Simulation summary

Within DFT-r2SCAN, HgAg₂SiO₄ in Fmm2, orthorhombic is found to have a net magnetic moment of 0.00 μB/atom.
AcSe in Fm-3m was studied in r2SCAN+rVV10, where its net magnetic moment equals 0.00 μB/atom.
Within r2SCAN+rVV10, sodium strontium bromide (Na₆SrBr₈) in Fm-3m, cubic is found to have a net magnetic moment of 0.00 μB/atom.
Within DFT-r2SCAN, cesium hafnium rhodium antimonide (CsHf₂Rh₈Sb₂) in P4/mmm, tetragonal is found to have a net magnetic moment of 0.00 μB/atom.
lutetium plutonium oxide (LuPuO₄) in R-3m, rhombohedral was studied in DFT-r2SCAN, where its net magnetic moment equals 0.50 μB/atom.
CaThAsO₈P in I-4m2, tetragonal was studied in DFT-r2SCAN, where its net magnetic moment equals 0.00 μB/atom.
Within DFT-r2SCAN, lanthanum yttrium oxide (LaY₂O₄) in R-3m, rhombohedral (remark: the magnetic order is undecided) is found to have a net magnetic moment of 0.06 μB/atom.
Within DFT-r2SCAN, inverse perovskite AuRb₃O is found to have a net magnetic moment of 0.00 μB/atom.
potassium neodymium telluride (K₂Nd₁₈Te₂₁) in P-3, trigonal was studied in r2SCAN+rVV10 (remark: 4f moments left out), where its net magnetic moment equals 0.00 μB/atom.
NaGeB3O7 in Pna21 was studied in DFT-r2SCAN, where its net magnetic moment equals 0.00 μB/atom.
Nb₄CoGa intermetallic in Cmmm, orthorhombic was studied in DFT-r2SCAN, where its net magnetic moment equals 0.00 μB/atom.
Within DFT-r2SCAN, hafnium copper mercury boride (Hf₃CuHgB₅) in P-3m1, trigonal is found to have a net magnetic moment of 0.00 μB/atom.
SnMnSi₂O₆ in C2/c, monoclinic was studied in r2SCAN+U, where its net magnetic moment equals 0.00 μB/atom.
Within r2SCAN+U, bismuth copper oxide (Bi₃CuO₆) in P2/m, monoclinic is found to have a net magnetic moment of 0.00 μB/atom.
Within DFT-r2SCAN, neodymium iridium boride (NdIr₄B₄) in P4₂/n, tetragonal (remark: 4f moments left out) is found to have a net magnetic moment of 0.00 μB/atom.
magnesium tin phosphide (MgSnP₂) in Pna2₁, orthorhombic was studied in DFT-r2SCAN, where its net magnetic moment equals 0.00 μB/atom.
Sr3P2H4 in R-3m was studied in r2SCAN+rVV10, where its net magnetic moment equals 0.00 μB/atom.
NaLaMgWO6 in P21 was studied in r2SCAN+U, where its net magnetic moment equals 0.00 μB/atom.
Within DFT-r2SCAN, La₃Pt₂ intermetallic in R-3, rhombohedral is found to have a net magnetic moment of 0.00 μB/atom.
Within r2SCAN+rVV10, KLaTi3Bi3Sb2 in C2/m is found to have a net magnetic moment of 0.00 μB/atom.
Co₅Al₃ intermetallic in P4/mmm, tetragonal was studied in DFT-r2SCAN, where its net magnetic moment equals 0.74 μB/atom.
orthorhombic antiperovskite Sr₃SiO was studied in DFT-HSE06, where its net magnetic moment equals 0.00 μB/atom.
Within DFT-r2SCAN, AuHf30SbC15Br29 in Cm is found to have a net magnetic moment of 0.00 μB/atom.
CsSbSe₂ in P-3m1, trigonal was studied in DFT-r2SCAN, where its net magnetic moment equals 0.00 μB/atom.
lanthanum ruthenium germanide (LaRu₂Ge₂) in I4/mmm, tetragonal was studied in DFT-r2SCAN, where its net magnetic moment equals 0.00 μB/atom.
aluminum rhenium oxide (Al₃ReO₆) in R-3, rhombohedral was studied in DFT-r2SCAN, where its net magnetic moment equals 0.00 μB/atom.
Within DFT-r2SCAN, tungsten iron silicide (W₁₇FeSi₃₆) in P4/mmm, tetragonal is found to have a net magnetic moment of 0.00 μB/atom.
Within DFT-r2SCAN, Ni₂VSn intermetallic in Cmcm, orthorhombic is found to have a net magnetic moment of 0.00 μB/atom.
GaRbPo₂ in I4/mcm, tetragonal was studied in DFT-HSE06, where its net magnetic moment equals 0.00 μB/atom.
Within r2SCAN+rVV10, AgSrSF in P4/nmm, tetragonal is found to have a net magnetic moment of 0.00 μB/atom.
Ca3GeSe3S in I-4 was studied in r2SCAN+rVV10, where its net magnetic moment equals 0.00 μB/atom.
scandium ruthenium bromide (Sc₃RuBr₄) in I4/m, tetragonal was studied in r2SCAN+rVV10 (remark: the magnetic order is undecided), where its net magnetic moment equals 0.04 μB/atom.